{"formula": "zircon-type hafnium silicate", "case": "Y–H complex (Y_Hf–H_i), charge -1, spin 1/2, about C1 symmetry, nucleus: O with 1 Si at 1.65 Å and 2 Hf at 2.13 to 2.20 Å, 2.11 Å from the atom with the most spin", "xc": "DD-PBE0 on HSE06 geometries", "remark": "this charge is never the stable one; the sign means little, as η is near 1", "quadrupole coupling eQVzz/h of ¹⁷O [MHz]": 2.77}